Simulation summary

Q: What does r2SCAN give for NaCl-type GeTh?
A: The per-atom electron population of the occupied Ge(4p) states is 2.9 and the centre of gravity of the occupied Ge 4p states with respect to the Fermi energy is -1.49 eV.

Task: estimate the r2SCAN result for La4B2N5 (space group C2/m).
Answer: per-atom electron population of the occupied La(5d) states 1.4, centre of gravity of the occupied La 5d states with respect to the Fermi energy -3.17 eV, per-atom electron population of the occupied La(4f) states 0.2, centre of gravity of the occupied La 4f states with respect to the Fermi energy -2.40 eV, per-atom electron population of the occupied B(2p) states 1.6 and centre of gravity of the occupied B 2p states with respect to the Fermi energy -4.45 eV

Q: What does r²SCAN+rVV10 give for 1T-CCl2Gd2 (space group P-3m1)?
A: The per-atom electron population of the occupied Gd(5d) states is 1.8, the per-atom electron population of the occupied Gd(4f) states is 7.1, the mean energy of the filled gadolinium 4f states measured from the valence band edge is -3.89 eV, the per-atom electron population of the occupied C(2p) states is 3.4, the mean energy of the filled carbon 2p states measured from the valence band edge is -0.51 eV and the per-atom electron population of the occupied Cl(3p) states is 5.4.

Q: What does r²SCAN+U give for double perovskite Ca2CrO6Ta?
A: The per-atom electron population of the occupied Cr(3d) states is 4.1, the mean energy of the filled chromium 3d states measured from the valence band edge is -2.27 eV, the per-atom electron population of the occupied Ta(5d) states is 2.4, the mean energy of the filled tantalum 5d states measured from the valence band edge is -4.62 eV, the per-atom electron population of the occupied O(2p) states is 5.1 and the mean energy of the filled oxygen 2p states measured from the valence band edge is -3.14 eV.

Q: What does r2SCAN give for LaCu2ZnGa (space group I-4m2)?
A: The per-atom electron population of the occupied Zn(3d) states is 10, the centre of gravity of the occupied Zn 3d states with respect to the Fermi energy is -7.38 eV, the per-atom electron population of the occupied Ga(4s) states is 1.4, the centre of gravity of the occupied Ga 4s states with respect to the Fermi energy is -6.33 eV, the per-atom electron population of the occupied Ga(4p) states is 2.7 and the centre of gravity of the occupied Ga 4p states with respect to the Fermi energy is -2.55 eV.

Task: estimate the r2SCAN result for Ag3In2Y (space group C2/m).
Answer: per-atom electron population of the occupied In(5p) states 2.6 and centre of gravity of the occupied In 5p states with respect to the Fermi energy -2.71 eV

Task: estimate the r2SCAN result for Cu6FeSe8Ti (space group P-42m).
Answer: per-atom electron population of the occupied Cu(3d) states 9.6, centre of gravity of the occupied Cu 3d states with respect to the Fermi energy -2.43 eV, per-atom electron population of the occupied Fe(3d) states 6.5, centre of gravity of the occupied Fe 3d states with respect to the Fermi energy -3.49 eV, per-atom electron population of the occupied Ti(3d) states 2.9 and centre of gravity of the occupied Ti 3d states with respect to the Fermi energy -2.14 eV

Task: estimate the r²SCAN+U result for Ba2CaO14Si4V2 (space group P1).
Answer: per-atom electron population of the occupied O(2p) states 5.1 and mean energy of the filled oxygen 2p states measured from the valence band edge -4.77 eV

Task: estimate the r2SCAN result for IrSnY2 (space group P21/m).
Answer: per-atom electron population of the occupied Y(4d) states 2.0, centre of gravity of the occupied Y 4d states with respect to the Fermi energy -2.10 eV, per-atom electron population of the occupied Ir(5d) states 8.1, centre of gravity of the occupied Ir 5d states with respect to the Fermi energy -2.49 eV, per-atom electron population of the occupied Sn(5s) states 1.4 and centre of gravity of the occupied Sn 5s states with respect to the Fermi energy -7.56 eV

Q: What does r2SCAN give for D023 Cu3Zn?
A: The per-atom electron population of the occupied Cu(3d) states is 9.8, the centre of gravity of the occupied Cu 3d states with respect to the Fermi energy is -3.22 eV, the per-atom electron population of the occupied Zn(3d) states is 10 and the centre of gravity of the occupied Zn 3d states with respect to the Fermi energy is -7.71 eV.

Task: estimate the r²SCAN+U result for FeNb3O24P6 (space group R3).
Answer: per-atom electron population of the occupied O(2p) states 5.0 and mean energy of the filled oxygen 2p states measured from the valence band edge -2.93 eV

Q: What does r2SCAN give for BaGePPt3 (space group Cmcm)?
A: The per-atom electron population of the occupied Ge(4p) states is 3.1, the centre of gravity of the occupied Ge 4p states with respect to the Fermi energy is -3.58 eV, the per-atom electron population of the occupied P(3p) states is 3.6 and the centre of gravity of the occupied P 3p states with respect to the Fermi energy is -5.62 eV.

Task: estimate the r2SCAN result for YbThGe2O7 (space group C2).
Answer: per-atom electron population of the occupied O(2p) states 4.7 and centre of gravity of the occupied O 2p states with respect to the Fermi energy -6.55 eV

Task: estimate the r2SCAN result for Ba2Fe2P2N (space group C2/m).
Answer: per-atom electron population of the occupied N(2p) states 4.4 and mean energy of the filled nitrogen 2p states measured from the valence band edge -3.29 eV

Task: estimate the r²SCAN+U result for epidote (Al2Ca2FeHO13Si3).
Answer: per-atom electron population of the occupied Fe(3d) states 5.6, mean energy of the filled iron 3d states measured from the valence band edge -5.80 eV, per-atom electron population of the occupied Al(3p) states 0.7, mean energy of the filled aluminum 3p states measured from the valence band edge -4.66 eV, per-atom electron population of the occupied H(1s) states 0.4 and mean energy of the filled hydrogen 1s states measured from the valence band edge -6.60 eV

Task: estimate the r2SCAN result for C5Ru6Th2 (space group P4/mbm).
Answer: per-atom electron population of the occupied C(2p) states 3.1 and centre of gravity of the occupied C 2p states with respect to the Fermi energy -5.31 eV